Calculated properties

CaLaAgTe2Se (Cmcm) by HSE06 -> computed band gap 1.46 eV
Cs4AgAu3 (Pmm2) by HSE06 -> computed band gap 0.00 eV